Calculated properties

| Formula | Space group | Theory | Result |
|---|---|---|---|
| In2Ga6AsPSb6 | Imm2 | PET-OMAD-S (machine-learned potential) | arithmetic mean of the Voigt and Reuss shear moduli 25.54 GPa; polycrystalline Young's modulus (Hill) 65.61 GPa; maximum zone-centre vibrational frequency of the computational cell 304.4 1/cm; excess enthalpy over a mechanical mixture of Amm2 InGa3PSb3 and Amm2 InGa3AsSb3 0.169 meV/atom; Hill-averaged Poisson ratio 0.284; empirical Vickers hardness estimate 3.857 GPa |
| Pd-Cu-Zn compound Pd6CuZn2 | Fmmm, no. 69 | PET-OMAD-S (machine-learned potential) | arithmetic mean of the Voigt and Reuss shear moduli 53.31 GPa; polycrystalline Young's modulus (Hill) 145.0 GPa; Hill-averaged Poisson ratio 0.360; longitudinal acoustic velocity (polycrystalline average) 4.682 km s⁻¹; vt (polycrystal) 2.188 km s⁻¹; Debye temperature (elastic) 305.8 K |
| Y-Pd-Zn compound Y3PdZn2 | P4/mmm, no. 123 | MACE-MPA-0 (machine-learned potential) | arithmetic mean of the Voigt and Reuss shear moduli 31.89 GPa; polycrystalline Young's modulus (Hill) 82.01 GPa; C11 102.3 GPa; C12 48.84 GPa; C13 46.32 GPa; C33 88.16 GPa |
| Co-Pt-Pd compound Co3PtPd2 | C2/m, no. 12 | MACE-MPA-0 (machine-learned potential) | arithmetic mean of the Voigt and Reuss shear moduli 79.47 GPa; polycrystalline Young's modulus (Hill) 210.7 GPa; Hill-averaged Poisson ratio 0.326; longitudinal acoustic velocity (polycrystalline average) 5.063 km s⁻¹; vt (polycrystal) 2.572 km s⁻¹; Debye temperature (elastic) 360.7 K |
| Cs3H2F | Immm, no. 71 | r2SCAN | arithmetic mean of the Voigt and Reuss shear moduli 7.93 GPa; polycrystalline Young's modulus (Hill) 19.90 GPa; Hill-averaged Poisson ratio 0.255; longitudinal acoustic velocity (polycrystalline average) 2.504 km s⁻¹; vt (polycrystal) 1.435 km s⁻¹; Debye temperature (elastic) 152.5 K |
| ScGa2AlO6 (scandium gallium aluminum oxide) | C2/c, no. 15 | MACE-MPA-0 (machine-learned potential) | arithmetic mean of the Voigt and Reuss shear moduli 77.51 GPa; polycrystalline Young's modulus (Hill) 200.3 GPa; Hill-averaged Poisson ratio 0.292; longitudinal acoustic velocity (polycrystalline average) 7.571 km s⁻¹; vt (polycrystal) 4.103 km s⁻¹; Debye temperature (elastic) 611.3 K |
| La4Y2Sn3N2 (lanthanum yttrium tin nitride) | Imm2, no. 44 | SevenNet-0 (machine-learned potential) | arithmetic mean of the Voigt and Reuss shear moduli 9.38 GPa; polycrystalline Young's modulus (Hill) 26.48 GPa; maximum zone-centre vibrational frequency of the computational cell 449.9 1/cm; excess enthalpy over a mechanical mixture of I4/mmm La6Sn3N2 and I4/mmm Y6Sn3N2 23.36 meV/atom; Hill-averaged Poisson ratio 0.411; longitudinal acoustic velocity (polycrystalline average) 3.235 km s⁻¹ |
| ordered Mg0.75Zn0.25Se | I-42m, no. 121 | PET-OMat-S (machine-learned potential) | arithmetic mean of the Voigt and Reuss shear moduli 18.44 GPa; polycrystalline Young's modulus (Hill) 48.91 GPa; C11 62.37 GPa; C12 39.43 GPa; C13 39.37 GPa; C33 62.16 GPa |